Computed values

compound & symmetry & functional & energy of formation [eV/atom] \\
\hline
monoclinic Rb2(OH)Br & P2_1/m & r2SCAN+rVV10 & -1.66 \\
UNbB4 & Pbam & r2SCAN meta-GGA & -0.60 \\